Simulation summary

Q: What does PET-OMAD-S (machine-learned potential) give for BeHgS2 in P-4m2 (remark: doubtful: the cell and its end members may not have kept one structure)?
A: The excess enthalpy over a mechanical mixture of F-43m HgS and F-43m BeS is 71.94 meV/atom.